Calculated properties

Ca on Al's site next to Ca on Al's site in alpha-Al2O3 in R-3c (in its lowest form at each charge) was studied in DD-r2SCAN (remark: not checked against measurements), where its ε(0/-) − E_v equals 2.39 eV, its pressure coefficient of ε(0/-1) − E_V equals -6 meV/GPa and its pressure coefficient of the (0/-1) transition level relative to the conduction band, as depth below the CBM equals 57 meV/GPa.

An In atom (bonded to 6 O; to 5 O without the defect; 3.84 Å from the defect) at an O vacancy holding one H (charge +1; as H on metal; the missing O was bonded to 1 In and 2 Ga; nearest metals Ga at 1.7 Å, Ga at 2.1 Å, In at 2.5 Å, Ga at 3.0 Å and Zn at 3.6 Å) in amorphous indium gallium zinc oxide with an atomic ratio of In:Ga:Zn = 3:2:1 was studied in DFT-r2SCAN (remark: not checked against measurements; a learned potential made the glass; without the cell's charged background, about 0.2 eV higher per unit of positive charge; with the core hole its sign may differ), where its initial-state In 1s core-level shift (CLS) from the mean In binding energy in the defect-free film equals 0.56 eV and its initial-state chemical shift of the In 1s XPS binding energy from the same atom's defect-free value equals -0.03 eV.

gaseous SeOCl2 (name: dichlorooxoselenium) was studied in G0W0@ωB97X-D3(BJ)//ωB97X-D3(BJ), where its BE of occupied level 1 (levels counted from the highest, degeneracies grouped) equals 11.2 eV, its BE of occupied level 2 (levels counted from the highest, degeneracies grouped) equals 11.8 eV, its BE of occupied level 3 (levels counted from the highest, degeneracies grouped) equals 12.1 eV, its BE of occupied level 4 (levels counted from the highest, degeneracies grouped) equals 12.3 eV, its BE of occupied level 5 (levels counted from the highest, degeneracies grouped) equals 12.7 eV and its BE of occupied level 6 (levels counted from the highest, degeneracies grouped) equals 13.1 eV.

a bilayer of GaSe-type Ga2SSe (S-Ga-Ga-Se from the bottom) on GaSe-type Ga2SSe (Se-Ga-Ga-S from the bottom) with its upper layer shifted 1/6 of the cell's long diagonal from AbbA AbbA stacking (sites lettered from the bottom, anions in capitals, AbbA BccB is at 1/3) was studied in r2SCAN+rVV10 (remark: not checked against measurements), where its E_rel (reference: AbbA BccB stacking) equals 44.51 meV per unit cell, its spacing of the atomic planes bounding the van der Waals gap equals 3.549 Å and its electrostatic potential jump from the vacuum below to the vacuum above equals -0.2 mV.

V_O defect in amorphous In-Ga-Zn oxide, In/Ga/Zn = 1/3/2 (simulation cell of 168 atoms, sample ID 1) was studied in HISS + transition-state theory with r2SCAN prefactors (remark: a learned potential made the glass; not checked against measurements; corrected for the glass's own relaxation), where its log10 of the defect diffusivity in cm²/s, charge +2, 100 °C equals -25.2, its log10 of the defect diffusivity in cm²/s, charge +2, 200 °C equals -20.1, its log10 of the defect diffusivity in cm²/s, charge +2, 300 °C equals -16.9 and its log10 of the defect diffusivity in cm²/s, charge +2, 400 °C equals -14.6.

Within DFT (LDA), planar-constrained hexagonal h-Zn0.67Mg0.33O doped with Al on 4.17% of cation sites and charge-balanced by 2.08% cation vacancies (zero external stress, random alloy modelled by one Zn29Mg16Al2O48 SQS) (remark: not checked against measurements) is found to have an E − E_wz of 30.4 meV per formula unit.

Within LAK on r2SCAN geometries, GaAlAs2 (space group P-4m2) with 6.25% of the As atoms replaced by Te (1.4×10²¹ cm⁻³) (chemically ordered alloy, periodic neutral impurities, r2SCAN lattice of the undoped host, spin-orbit coupling neglected) (remark: not checked against measurements) is found to have an impurity scattering potential for electrons (rms matrix element times cell volume) at q = 1.11 Å⁻¹ and 0.00 eV from the conduction band edge of 14 eV Å³.

Within r2SCAN+rVV10, wurtzite ZnS with Ca on 41.7% of the cation sites (stress-free, one quasi-random Zn28Ca20S48 cell) (remark: not checked against measurements) is found to have a squared thickness-mode coupling factor k_t² of 19.0 %.

A Si atom (bonded to 3 O at 1.68 to 1.71 Å and 1 Hf at 2.86 Å; 1.3 Å from the defect's centre; 0.6 Å into the amorphous SiO2 from the interface) at an O vacancy (charge -1; spin moment 1 μB; 0.6 Å into the amorphous SiO2 from the interface) in a stack of monoclinic HfO2(001) on amorphous SiO2 was studied in PBEsol ΔSCF on HSE06 geometries (remark: atoms' shifts narrowly missed their lab check; one small model of the interface; the frozen core made Si's shifts 12% too large in test molecules), where its initial-state Si 2p binding energy shift relative to the same atom in the defect-free structure equals -0.95 eV and its screening part of the defect-induced Si 2p core-level shift (same atom, with vs. without the defect) equals -0.68 eV.

The ligand transfer O* + BBr3 → O-BBr2* + Br*, which hands Br to a top In atom (originally bonded to 5 O) on In2O3 (bixbyite), (111) surface, no adsorbates (surface unit cell of 1.78 nm²) was studied in RPBE//r2SCAN+rVV10 (remark: not checked against measurements; includes a rearrangement of the surface; the ligand ends on another atom), where its reaction energy from the separated reactants to the product equals -0.73 eV.

Within DFT-HSE06, substitutional Cu on the B site in BN in F-43m, cubic (total magnetization (μB): 3 for q = +1, 2 for q = 0) (remark: such barriers missed their lab check, and real ones can be far lower) is found to have a classical h⁺ capture barrier (CCD curve crossing, q_initial = 0) of 0.07 eV and a non-radiative hole-capture barrier by Marcus theory, starting from charge state 0 of 0.07 eV.

The etch step *Ir + *OH + HF(g) → *Ir-F + H2O(g) (HF turning OH into H2O; once the site has reacted with 1 HF) on clean (110) surface of IrO2 (surface unit cell of 1.20 nm²) was studied in RPBE//r2SCAN+rVV10 (remark: not checked against measurements; its electronic state is in doubt; the saddle covers only part of the step), where its E_a from the adsorbed state equals 0.13 eV and its E_TS − E_separated reactants equals -0.39 eV.